crystal	symmetry	case	method	remark	result
oxygen atom transfer between Pt(CH3)2(CO) and N2O to give PtO(CH3)2(CO) and N2 in the gas phase	-	-	PW6B95-D3(BJ)//ωB97X-D3(BJ)	the same calculation in ωB97M-V missed its lab check on transition metals' reaction enthalpies	reaction enthalpy at 298 K -39.4 kJ/mol
GaP	-	P-site O, trigonal C_3v center, charge q = +1	PBEsol at r²SCAN's lattice	-	mean distance from O to 3 Ga neighbours (for the defect's O, 64-site cell, one k-point) 2.027 Å
amorphous gallium-zinc oxide (1:1 Ga:Zn)	-	Zn atom (bonded to 4 O; 3.75 Å from the defect) at interstitial H (charge +1; as a hydroxyl; nearest metals Ga at 2.3 Å, Ga at 2.3 Å, Zn at 2.4 Å, Ga at 2.7 Å and Zn at 3.0 Å)	r²SCAN	not checked against measurements; a learned potential made the glass; includes a lasting rearrangement of the glass; without the cell's charged background, about 0.2 eV higher per unit of positive charge; with the core hole its sign may differ	initial-state Zn 1s binding-energy shift (relative to its element's mean in the defect-free film) 0.45 eV; initial-state Zn 1s binding-energy shift (relative to the same atom without the defect) 0.04 eV
third intermediate in the aqueous cleavage of the Si-N bond of Si(NHSiH3)2(OH)-NHSiH3 (a cluster model of silicon nitride) by HO2⁻ (keeping its O-O bond)	-	3 further explicit waters, etchant at 1 mol/L, associative path; at this point: adduct	ωB97M-V/SMD//B3LYP-D4	-	Si-N Wiberg bond order (bond to the leaving group) 0.36; intrinsic atomic orbital charge on the central Si 1.74 e; intrinsic atomic orbital charge on the leaving N -0.94 e
the reaction SiH4* → SiH3* + H* on Ir(111) precovered with 1.9 acac per nm²	-	1.61 nm² cell, acac: acetylacetonate	rev-vdW-DF2	not checked against measurements; an adsorbed state may be short-lived; it may split as it lands; a bond is so stretched that an adsorbate may be little more than its pieces	reaction energy (each species adsorbed separately) -2.28 eV
β-phase Si3N4(0001), clean and reconstructed	-	one impact of a neutral 35 eV Ar atom, 0° incidence, targeted 0.1 Å from the highest atom, which is N, passing 0.10 Å from N level with the top and 1.47 Å from Si 0.6 Å under the top, 0 K slab, when the force on the projectile peaks	r²SCAN molecular dynamics	one trajectory, not a mean	force on the projectile 21.4 eV/Å; distance from the projectile to the nearest N atom 1.55 Å; kinetic energy of the projectile 22.46 eV
isolated Ga adatom on a 1T-ZrS2 monolayer	-	-	transition-state theory on HSE06//r²SCAN+rVV10 with r²SCAN+rVV10's prefactor	the same calculation in r2SCAN+rVV10 missed its lab check on barriers; the program warned about an electronic state; may depend on the cell and k-mesh	rate per path of hopping in the easiest direction (25 °C) 1.2e+10 s⁻¹; rate per path of hopping in the easiest direction (100 °C) 3.4e+10 s⁻¹
gaseous Zr(OH)2F2	-	-	ωB97X-D3(BJ)	-	dipole moment 3.34 D
perovskite CaTiO3 with 1 Ga and 1 Ta both substituting for Ti per 8 formula units	-	most stable configuration found, fully relaxed, P1 symmetry, pseudocubic a ≤ b ≤ c, clamped single-domain values at 0 K	r²SCAN+rVV10 with PBEsol's Born charges and ε∞	this method missed its lab check; functionals disagree over twofold along one direction; the cell is polar, so this may be a frozen ferroelectric's response; r2SCAN+rVV10 overestimates undoped CaTiO3's permittivity	mean static permittivity 186; static permittivity along a 112; static permittivity along b 359; static permittivity along c 88.5
ZrSiO4 in the amorphous state	-	one Ne atom, at one cell's bottleneck, in a ring of 2 Zr, 3 Si and 5 O atoms, centred 1.86 Å from the nearest atom of the undisturbed glass, closest contact Ne to O 2.29 Å	PBE0-D3(BJ) on r²SCAN+rVV10 geometries	not checked against measurements; a learned potential made the glass	barrier to permeation (highest point of the easiest path through the glass, relative to the free gas) 1.25 eV; barrier to diffusion (highest point of the easiest path through the glass, relative to the lowest site) 1.20 eV
GaN	-	N-site Si, charge state q = 0, spin S = 1/2, defect density 1×10²⁰ cm⁻³	r²SCAN + T-matrix and Boltzmann transport	this method missed its lab check; leaves out scattering by the defect's spin or reorientation; the change in the bonds probably reaches beyond the atoms calculated	lattice thermal conductivity at 300 K (perpendicular to c) 74.4 W/(m K); lattice thermal conductivity at 300 K (along c) 84.7 W/(m K)
fluorinated wurtzite ZnO(10-10), with 11.9 F per nm²	-	F atom (in ClF; bonded to Cl) of reacted ClF3 (split into ClF2 (on O and Zn) and F (on Zn)), coverage 0.75 per nm²	HSE06 ΔSCF on r²SCAN+rVV10 geometries	its lab check passed, but had no case like this; the surface is metastable, as it has a lower form; other products may be lower; less sure, as electrons probably drifted into a level that the hole pulls down	core-level F 1s binding energy (from the vacuum level of the adsorbate-free surface, calibrated to one measured line) 693.10 eV
bare (100) face of TiN	-	surface N atom (bonded to 5 Ti, and to Ti of the adsorbate; 0.1 Å above the adsorbate-free surface's top heavy atom) beside intact adsorbed TiBr4, adsorption density 0.86 nm⁻²	PBEsol ΔSCF on r²SCAN+rVV10 geometries	its lab check passed, but had no case like this	core-level N 1s binding energy (from the Fermi level, calibrated to one measured line) 397.79 eV; core-level N 1s binding-energy shift (relative to the substrate's own line) 0.36 eV
the reaction Mo((CH3)3CN)2(NH2)* → Mo((CH3)3CN)2* + NH2* on Mo/N-terminated β-Mo2N(001)	-	-	optB88-vdW//rev-vdW-DF2	the same calculation in rev-vdW-DF2 missed its lab check; the program warned about an electronic state	activation barrier from the adsorbed reactant 0.55 eV
TiAlN2	#141	vacancy-assisted Fe migration, ordered alloy, substitutional on the N site, paired with a N vacancy	PBEsol on r²SCAN geometries	not checked against measurements; a lower path may be missing; activation energies built on it missed their lab check	migration barrier (in all three dimensions) 3.20 eV; top of the highest hop in which the guest moves (above the lowest guest-vacancy pair) 3.20 eV
bare (100) face of MgO	-	surface Mg atom (bonded to 5 O, and to N of the adsorbate; 0.1 Å above the adsorbate-free surface's top heavy atom; one of 2 alike) beside intact adsorbed SiH2(NEt2)2, adsorption density 0.57 nm⁻²	PBEsol ΔSCF on r²SCAN+rVV10 geometries	its lab check passed, but had no case like this; its calibration, in a metal, may not carry over	core-level Mg 2p3/2 binding energy (from the vacuum level of the adsorbate-free surface, calibrated to one measured line) 53.56 eV
antipolar Pbca phase of ZrO2 with uncompensated oxygen vacancies at 3.12% of the oxygen sites	-	in its most stable orientation for a coherent match to the (111) plane of the polar polymorph under +2% biaxial strain, Zr32O62 supercell	LDA	not checked against measurements	energy relative to the polar Pca21 film -5.5 meV per formula unit
monoclinic HfO2	#14	Al-W pair (Al_Hf–W_Hf), spin-3/2 center with charge -2 and roughly C1 symmetry	PBEsol on HSE06 geometries	-	net spin on all the Al atoms 0.01 electrons; net spin on all the Hf atoms 0.20 electrons; net spin on all the O atoms 0.72 electrons; net spin on all the W atoms 2.08 electrons
diamond cubic Si	Fd-3m	W on Si's site, charge -1, spin 1/2, about D2d symmetry, nucleus: Si with 4 Si at 2.36 Å, 6.66 Å from the atom with the most spin, mean of 8 alike	PBEsol on HSE06 geometries	-	net spin on the atom (in its Voronoi cell) 0.000 electrons
LiF	#225	under (110)[1-10] shear, all other stress components relaxed	r²SCAN	-	lowest phonon frequency (over a small supercell's wavevectors without the translations, negative if imaginary, at 7% shear strain) 5.97 THz; lowest phonon frequency (over a small supercell's wavevectors without the translations, negative if imaginary, at 10.5% shear strain) 2.35 THz
Ta2C	P-3m1	N trapped at a vacancy of C, N next to 6 Ta, including the vacancy's formation, N taken from N2 gas, removed C referred to the pure element	r²SCAN	not checked against measurements	solution energy (without zero-point energy) -0.78 eV; solution energy (with zero-point energy) -0.76 eV
PtAl2	#225	fluorite lattice, pulled along [210], free to deform laterally and in shear	r²SCAN	past the first instability in r2SCAN	shortest Al-Al distance (among the unstrained crystal's neighbours, at the highest stress) 2.66 Å; longest Al-Al distance (among the unstrained crystal's neighbours, at the highest stress) 3.89 Å; shortest Pt-Al distance (among the unstrained crystal's neighbours, at the highest stress) 2.56 Å; longest Pt-Al distance (among the unstrained crystal's neighbours, at the highest stress) 2.92 Å
gas-phase ion-pair formation e⁻ + WCl5(OSiMe3) → WCl5⁻ + OSiMe3⁺ (rearranged) + e⁻	-	-	B2GP-PLYP-D3(BJ)//ωB97X-D3(BJ)	not checked against measurements	thermochemical threshold energy at 0 K 6.54 eV
gaseous Ru(SiH2Cl)Cl3	-	-	ωB97M-V//ωB97X-D3(BJ)	-	energy of the singlet relative to the triplet 11.2 kJ/mol